monoclinic Pb4EuSb3O13 in Cm by r2SCAN => volume 14.9 Å³ per atom
orthorhombic LaNi2Zn5 in Immm by r2SCAN => volume 16.2 Å³ per atom
rhombohedral AlIrF6 in R-3 by r2SCAN => volume 11.3 Å³ per atom
monoclinic Nb8V2W in C2/m by r2SCAN => volume 17.1 Å³ per atom
Ni6CuAl in P4/mmm by r2SCAN => volume 10.8 Å³ per atom
monoclinic Pd2AgS in P21/c by r2SCAN => volume 16.4 Å³ per atom
cubic MgHfAgAu in F-43m by r2SCAN => volume 18.4 Å³ per atom
Fr2RbZrOF5 in I4mm by r2SCAN => volume 21.8 Å³ per atom
triclinic DyWO4Br in P-1 by r2SCAN => volume 17.8 Å³ per atom
K4IBr3 in Cmmm by r2SCAN+rVV10 => volume 37.0 Å³ per atom
monoclinic Li2BaIrBr8 in P2/m by r2SCAN+rVV10 => volume 27.7 Å³ per atom
orthorhombic MnScInS4 in Imma by r2SCAN => volume 21.8 Å³ per atom